Computed values

ordered Cd0.5Mg0.5Cl2, nanosheet / rSCAN / E_vac − E_VBM: 8.42 eV
MoO3, nanosheet / DFT (LDA) / E_vac − E_VBM: 8.81 eV
WSeTe, nanosheet, +1.2% biaxial strain in its plane / DFT-PBEsol / E_vac − E_VBM: 4.88 eV
PbO, nanosheet / DFT-PBE / E_vac − E_VBM: 4.09 eV
ordered In2S0.5Se2.5, nanosheet / DFT-PBE / E_vac − E_VBM: 6.21 eV
SnS2, nanosheet, +0.75% biaxial strain in its plane / HSE06@PBE / E_vac − E_VBM: 7.43 eV
SnGeSSe, sheet, +2% uniaxial strain along a shortest lattice vector, other dimensions held / HSE06@PBE / E_vac − E_VBM: 5.04 eV
HfSnS2Se2, nanosheet / DFT-HSE06 / E_vac − E_VBM: 6.54 eV
WMoS2Se2, nanosheet / DFT (LDA) / E_vac − E_VBM: 5.66 eV
TiF3, nanosheet, -2% biaxial strain in its plane / HSEsol (remark: doubtful: this k-mesh is coarse for a metal) / E_vac − E_VBM: 6.73 eV
NiCl2, sheet, +1.2% biaxial strain in its plane / PBE+U / E_vac − E_VBM: 7.80 eV
HfSSe, nanosheet / LAK / E_vac − E_VBM: 6.13 eV